Calculated properties

GaAs:Mg (F-43m, N_Mg = 3.4×10²⁰ cm⁻³, 1.56% of Ga sites), neutral dopant in a -43m configuration, repeated periodically, cell clamped at the dopant-free r2SCAN lattice | r2SCAN meta-GGA (remark: not checked against measurements) | mean nearest-neighbor distance of Mg 2.530 Å | displacement of Mg from the lattice site 0.00 Å | mean nearest-neighbor distance of the replaced atom in the undoped host 2.454 Å